When TiMoSi<sub>2</sub> (space group C2/m) is calculated with hybrid DFT (HSE06), the density of states within about 0.2 eV of the Fermi level is 0.485 states/eV per atom and the mean Fermi velocity is 5.729 10⁵ m/s.

When AuAg<sub>2</sub>In (space group I4/mmm) is calculated with r²SCAN+rVV10, the density of states within about 0.2 eV of the Fermi level is 0.288 states/eV per atom and the mean Fermi velocity is 11.89 10⁵ m/s.

When KMnSe<sub>2</sub> (space group I-4m2) is calculated with vdW-DF-cx, the density of states within about 0.2 eV of the Fermi level is 0.419 states/eV per atom, the mean Fermi velocity is 3.322 10⁵ m/s, the spin polarisation near the Fermi level is 100 % and the largest spin moment on one atom is 3.763 μB.

When NiPdGaAl (space group F-43m) is calculated with DFT (PBEsol), the density of states within about 0.2 eV of the Fermi level is 0.378 states/eV per atom, the mean Fermi velocity is 8.351 10⁵ m/s, the shear modulus (Hill average) is 41.85 GPa, the Young's modulus (Hill average) is 116.1 GPa, the elastic constant C11 is 190.5 GPa and the elastic constant C12 is 161.5 GPa.

When Zr5In (space group P-62m) is calculated with DFT (PBEsol), the density of states within about 0.2 eV of the Fermi level is 0.851 states/eV per atom, the shear modulus (Hill average) is 46.26 GPa, the Young's modulus (Hill average) is 120.5 GPa, the elastic constant C11 is 163.2 GPa, the elastic constant C12 is 63.12 GPa and the elastic constant C13 is 72.32 GPa.

When Hf2ZrVN4 (space group P-6m2) (on the lattice of Hf2ZrTiN4) is calculated with DFT (PBEsol), the density of states within about 0.2 eV of the Fermi level is 0.585 states/eV per atom.

We ran DFT (r2SCAN) on YCuMnGe<sub>2</sub> (space group I-4m2) (-1.5% uniaxial strain along [110]) and found that its density of states within about 0.2 eV of the Fermi level is 0.391 states/eV per atom, its spin polarisation near the Fermi level is -37.37 %, its largest spin moment on one atom is 3.640 μB, its energy relative to the unstrained cell is 1.719 meV/atom and its uniaxial stress, positive in tension is -2.115 GPa.

When Ta<sub>2</sub>VCo<sub>2</sub>Mo (space group C2/m) is calculated with r²SCAN+rVV10, the density of states within about 0.2 eV of the Fermi level is 1.171 states/eV per atom.

When ZnSiAs<sub>2</sub> (space group R3m) is calculated with DFT-LDA, the density of states within about 0.2 eV of the Fermi level is 0.135 states/eV per atom.

When La2Ni3Sn (space group P-6m2) (on the lattice of La2Ni3Ge) is calculated with HISS, the density of states within about 0.2 eV of the Fermi level is 0.461 states/eV per atom.

When NbNi<sub>2</sub>Mg (space group P4/mmm) (on the lattice of NbNi2In) is calculated with hybrid DFT (HSE06), the density of states within about 0.2 eV of the Fermi level is 0.322 states/eV per atom and the mean Fermi velocity is 5.946 10⁵ m/s.

We ran DFT (r2SCAN) on Sr<sub>3</sub>Zn<sub>4</sub> (space group Immm) and found that its density of states within about 0.2 eV of the Fermi level is 0.832 states/eV per atom.